Simulation summary

We ran PBEsol on a two-dimensional (2D) nanosheet of GeSb$_{2}$Te$_{4}$ (remark: doubtful) and found that its ionization energy is 5.03 eV.

When a two-dimensional (2D) nanosheet of PbAt$_{2}$ (P6$_{3}$mc) (2 monolayers) is calculated with r²SCAN+rVV10, the ionization energy is 5.99 eV.

We ran r2SCAN on the (11-20) surface of SrAs (P-6m2) (12.0 Å film) and found that its ionization energy is 2.64 eV.

When the (010) surface of MgCdO2 (Pmmn) (4.5 Å film) is calculated with MS0, the ionization energy is 5.02 eV.